Computed values

cubic AuMgTiZn in F-43m was studied in LDA (remark: without LO-TO splitting), where its highest Γ-point phonon frequency equals 295 cm-1.